Calculations on Pt4Rh4W [I4/mmm] with r2SCAN yield a field gradient Vzz (W) of -2.82 ×10²¹ V/m², a field gradient Vzz (Rh) of -0.66 ×10²¹ V/m², a field gradient's asymmetry (Rh) of 0.45, a field gradient Vzz (Pt) of -3.32 ×10²¹ V/m² and a field gradient's asymmetry (Pt) of 0.25.
With GW (G0W0@r²SCAN), we obtain for Mo2O11V2 [R-3m] a calculated band gap of 1.41 eV.
With r²SCAN+U, we obtain for FePO4·H2O [C2/c] a rms displacement at 298 K (Fe, a) of 0.073 Å, a rms displacement at 298 K (Fe, b) of 0.075 Å, a rms displacement at 298 K (Fe, c) of 0.071 Å, a rms displacement at 298 K (H, a) of 0.147 Å, a rms displacement at 298 K (H, b) of 0.141 Å and a rms displacement at 298 K (H, c) of 0.145 Å.
Calculations on GeS6Si2 [C2/c] with r²SCAN with spin–orbit coupling yield a undoped carriers of each sign (900 K) of 4.4e+14 per cm³.
Calculations on Al incorporated on the Ti sublattice in Mg2O8Ti3 [P6_3mc] (optimal growth conditions for forming the defect) with r²SCAN with HSE06 band edges (remark: further charges may be stable) yield a formation energy with Fermi level in mid gap of 0.84 eV.
Calculations on K6OBr3 [R-3c] with r²SCAN+rVV10 yield a volume of 33.7 Å³/atom.
With r²SCAN with spin–orbit coupling, we obtain for Br2CrF2 [Cmmm] a magnetic anisotropy constant of 0.55 MJ/m³ and a magnetic anisotropy energy of 0.34 meV per magnetic atom.
With r²SCAN with spin–orbit coupling, we obtain for C2Fe2O7 [C2/c] an orbital moments (spins along b, Fe) of 0.017 μB and an orbital moments (spins along [1 0 −0.02], Fe) of 0.017 μB.
Calculations on BiCdSb [P1] with r²SCAN+rVV10 yield an elastic constant (C25) of 7.1 GPa.
Calculations on CoIrNbRh [Pmmm] with r2SCAN yield a field gradient Vzz (Ir) of 11.5 ×10²¹ V/m² and a field gradient's asymmetry (Ir) of 0.33.
Calculations on the 197Au Mössbauer spectrum of Ba6RhAu [C2/m] with r²SCAN+rVV10 yield a quadrupole splitting (Au) of 0.57 mm/s, a field gradient Vzz (Au) of 5.33 ×10²¹ V/m² and a field gradient's asymmetry (Au) of 0.21.
With r²SCAN with spin–orbit coupling, we obtain for Cl2I2K2Mn [C2/m] an orbital moments (spins along [1 −0.01 0.54], Mn) of 0.020 μB and an orbital moments (spins along [0.14 0.03 1], Mn) of 0.010 μB.
With r2SCAN, we obtain for the 193Ir Mössbauer parameters of Ir2MoNi [I4/mmm] a quadrupole splitting (Ir) of 0.58 mm/s, a field gradient Vzz (Ir) of 3.76 ×10²¹ V/m² and a field gradient's asymmetry (Ir) of 0.00.
With r²SCAN+rVV10 with HSE06 band edges, we obtain for Pm-3m SrTiO3(100) deposited on P4/nmm BiOF(001) (remark: this method missed its lab check) a conduction offset (film less substrate) of 0.20 eV.
Calculations on the 197Au Mössbauer parameters of AgAu2Pt3 [P-3m1] with r2SCAN yield a quadrupole splitting (Au) of -0.30 mm/s, a field gradient Vzz (Au) of -2.84 ×10²¹ V/m² and a field gradient's asymmetry (Au) of 0.00.
With HSE06 with spin–orbit coupling, we obtain for As2BK3 [C2/c] a undoped conductivity over relaxation time (900 K) of 2.1e-05 ×10¹⁸ per Ω m s.
Calculations on Mn on Sb's site in YSbS3 [P21/m] (in the growth that favours it most) with r²SCAN+rVV10 with HSE06 band edges (remark: further charges may be stable) yield a formation energy with Fermi level at valence band top (charge -1) of 1.19 eV.
Calculations on Zr on Mo's site in ZrMo2O8 [C2/m] with r²SCAN+rVV10 with HSE06 band edges yield a unpaired electrons (charge 0) of 0.00.
With r2SCAN, we obtain for the 193Ir Mössbauer parameters of Ag2IrMg4 [R-3m] a quadrupole splitting (Ir) of -0.80 mm/s, a field gradient Vzz (Ir) of -5.20 ×10²¹ V/m² and a field gradient's asymmetry (Ir) of 0.00.
Calculations on MnCo2 [C2/m] with r²SCAN with spin–orbit coupling yield an orbital moments (spins along b, Mn) of 0.016 μB and an orbital moments (spins along [1 0 −0.29], Mn) of 0.017 μB.
With r²SCAN with HSE06 band edges, we obtain for Lu on InGaAs2(110) (remark: this method failed a lab check: a barrier's change between two contacts on one III–V crystal; this method failed a lab check: a barrier's change between two nitrides or other such compounds on Si or Ge) an electron barrier of -0.14 eV and a hole barrier of 0.66 eV.
Calculations on CuPb2PuS5 [Cmc2_1] with r2SCAN yield a mean Bader basin volume (Pb) of 24.1 Å³, a mean Bader basin volume (Cu) of 12.8 Å³, a mean Bader basin volume (Pu) of 18.4 Å³ and a mean Bader basin volume (S) of 26.5 Å³.
Calculations on the 193Ir Mössbauer parameters of Br6CdCsIr [P312] with r²SCAN+rVV10 yield a quadrupole splitting (Ir) of 0.21 mm/s, a field gradient Vzz (Ir) of 1.38 ×10²¹ V/m² and a field gradient's asymmetry (Ir) of 0.00.
Calculations on the F self-interstitial in orthorhombic barium fluoride [Pnma] with HSE06 yield a transition level above valence band (+1/0) of 0.77 eV.